Calculated properties

Q: What does PBEsol give for GaN: the GaN(10−10) surface with 2 O and 1 H added, and 1 N removed, structure 45a5d5?
A: The energy relative to the initial configuration is -0.25 eV.

Q: What does r2SCAN meta-GGA give for Si: silicon with 1 As and 1 B added, and 1 Si removed, in charge state −1, structure e645d1?
A: The energy relative to the initial configuration is -1.03 eV.

Task: estimate the PBEsol result for HfO2: monoclinic HfO2 with 1 N, 1 Si and 1 H added, and 1 O removed, in charge state +2, structure b4ceb3.
Answer: energy relative to the initial configuration -0.01 eV

Q: What does r2SCAN meta-GGA give for Cu: the Cu(111) surface with 1 Cu, 2 O and 1 S added, structure eb3f36?
A: The energy relative to the initial configuration is -1.77 eV.

Task: estimate the PBEsol result for SiC: 4H-SiC with 2 N added and 3 C removed, in charge state +2, structure d5e3aa.
Answer: energy relative to the initial configuration -0.18 eV

Q: What does r2SCAN meta-GGA give for Ru: the Ru(0001) surface with 1 Cu, 1 O and 1 H added, structure 2a8e36?
A: The energy relative to the initial configuration is -0.81 eV.

Q: What does PBEsol give for SiO2: α-quartz with 1 C and 3 N added, and 2 O removed, structure 58d383?
A: The energy relative to the initial configuration is -5.23 eV.

Q: What does r2SCAN meta-GGA give for MoS2: monolayer MoS2 with 1 Ni and 3 O added, structure 4b802b?
A: The energy relative to the initial configuration is -0.25 eV.

Task: estimate the PBEsol result for AlN: AlN with 1 C and 3 O added, and 1 Al and 2 N removed, in charge state −1, structure 5e7e69.
Answer: energy relative to the initial configuration -0.39 eV

Q: What does r2SCAN meta-GGA give for Al2O3: α-Al2O3 with 1 O and 4 H added, in charge state +2, structure 5a8e58?
A: The energy relative to the initial configuration is -1.63 eV.

Q: What does PBEsol give for MgO: MgO with 2 B and 1 H added, and 2 Mg removed, in charge state +1, structure 5de605?
A: The energy relative to the initial configuration is 0.78 eV.

Q: What does PBEsol give for BN: monolayer hexagonal BN with 1 C and 1 O added, and 3 B removed, structure 621415?
A: The energy relative to the initial configuration is 0.30 eV.

Task: estimate the PBEsol result for ZrO2: monoclinic ZrO2 with 3 O removed, in charge state +1, structure 14e62f.
Answer: energy relative to the initial configuration 0.06 eV